monoclinic ZrO2, Pt dopant on a Zr site (Pt(Zr)), -3 charge state, S = 1/2, symmetry close to C1 / DD-PBE0 on HSE06 geometries (remark: this charge is never the stable one) / total net spin on oxygen atoms: 0.30 electrons / total net spin on platinum atoms: 0.63 electrons / total net spin on zirconium atoms: 0.07 electrons